DFT results

With r²SCAN+rVV10, we obtain for CsSmGeSe₄ [P2₁2₁2₁, orthorhombic] a bulk over shear modulus of 1.99, a longitudinal sound speed of 2.75 km/s, a transverse sound speed of 1.51 km/s, a mean sound speed of 1.68 km/s, a Debye temperature of 159 K and a minimum lattice thermal conductivity of 0.33 W/(m K).
Calculations on PtSnSe [Pca21] with r²SCAN shifted to the HSE06 gap yield a theoretical onset above band gap of 0.61 eV, an onset of direct absorption at 10 per μm of 1.35 eV, a direct absorption at 589 nm of 33 per μm and an efficiency of an ideal solar cell 0.5 μm thick by direct absorption of 14.0 %.